[r²SCAN+rVV10] AgAuPdSn in F-43m, (110) surface, 9.2 Å film (remark: doubtful: the cells may differ in a second way, such as a distortion that only some of them made, so their differences needn't come from the stated change): surface energy γ = 1.0 J/m²
[CHGNet 0.3.0 (machine-learned potential)] Ag2CrO2 in P-3m1, (10-10) facet, 10.1 Å film: surface energy γ = 0.7 J/m²
[DFT-PBEsol] TiRhCu2 in I4/mmm, (1 0 0) facet, 7.1 Å film: surface energy γ = 2.3 J/m²
[DFT-PBEsol] Hf4FeSi in P4/mcc, (110) surface, 9.0 Å film: surface energy γ = 2.1 J/m²
[DFT-PBEsol] Ba2Au2Sn in Immm, (1 0 0) facet, 9.5 Å film: surface energy γ = 0.6 J/m²
[optB88-vdW] YPd2Ge2 in I4/mmm, (1 0 0) facet, 6.3 Å film (remark: doubtful: it includes the strain energy of another functional's geometry): surface energy γ = 1.5 J/m²
[DFT-PBEsol] ordered InCl0.6I0.4 in C2/m, (1 0 0) facet, 12.7 Å film: surface energy γ = 0.0 J/m²
[DFT-PBEsol] LaRhP in I41md, (110) surface, 5.8 Å film: surface energy γ = 1.3 J/m²
[DFT-PBEsol] FeCo4Ni8 in C2/m, (100) surface, 11.6 Å film: surface energy γ = 3.0 J/m²
[DFT-PBEsol] Ta3W2Mo in P2/m, (1 0 0) facet, 8.4 Å film: surface energy γ = 3.5 J/m²
[DFT-PBEsol] Co8Al in I4/mmm, (1 1 0) facet, 10.5 Å film: surface energy γ = 3.1 J/m²
[DFT-HSE06] Hf4NbC2N3 in I4mm, (1 1 0) facet, 9.0 Å film (remark: doubtful: it includes the strain energy of another functional's geometry): surface energy γ = 1.6 J/m²
[PET-MAD-S 1.6 (machine-learned potential)] Mg4CuZn in I422, (1 0 0) facet, 6.5 Å film: surface energy γ = 1.1 J/m²
[HSEsol] AgSO4 (silver(II) sulphate) in I-4, (1 0 0) facet, 11.7 Å film (remark: doubtful: it includes the strain energy of another functional's geometry): surface energy γ = 0.2 J/m²
[DFT-PBEsol] Au2Cu13 in P-1, (0 1 0) facet, 10.8 Å film: surface energy γ = 1.7 J/m²
[DFT-r2SCAN] Hf3RuZn2 in P4/mmm, (1 1 0) facet, 9.1 Å film: surface energy γ = 1.9 J/m²
[DFT-PBEsol] MgNi4P2 in R-3m, (11-20) facet, 9.4 Å film: surface energy γ = 1.6 J/m²
[r²SCAN+D3(BJ)-ATM] In3GaP2Sb2 in R3m, (11-20) facet, 6.5 Å film: surface energy γ = 0.7 J/m²
[PET-OMat-S (machine-learned potential)] Mn2FePtNi2 in P4mm, (110) surface, 3.8 Å film: surface energy γ = 1.9 J/m²
[DFT-PBEsol] CaMoO4 (calcium molybdenum oxide) in I41/amd, (1 1 0) facet, 10.4 Å film: surface energy γ = 0.5 J/m²
[DFT-r2SCAN] Ti2Si in I4/mcm, (1 0 0) facet, 9.1 Å film: surface energy γ = 2.9 J/m²
[r²SCAN+D3(BJ)] LiBaGaP2 in C2/m, (100) surface, 10.8 Å film: surface energy γ = 1.1 J/m²
[r²SCAN+SOC] HfRhGe in P-62m, (10-10) surface, 22.7 Å film (remark: doubtful: it includes the strain energy of another functional's geometry): surface energy γ = 2.4 J/m²
[HSE12] Pt2Cu in I4/mmm, (0 0 1) facet, 22.3 Å film (remark: doubtful: it includes the strain energy of another functional's geometry): surface energy γ = 2.0 J/m²